{"formula": "clean Si(111)-2×2 with adatoms", "case": "reaction SiH3CH3(g) → SiH3* + CH3* (dissociative adsorption; SiH3 goes to the Si rest atom and CH3 to the Si adatom) at an adatom and the nearest rest atom (bare Si and bare Si), 1.54 nm² cell", "xc": "r2SCAN+rVV10", "Si-Si distance at the transition state (a bond that the reaction forms) [Å]": 2.74, "C-Si distance at the transition state (a bond that the reaction forms) [Å]": 2.34, "Si-C distance at the transition state (a bond that the reaction breaks) [Å]": 2.12, "lower bound on the transition state's imaginary frequency [cm-1]": 377}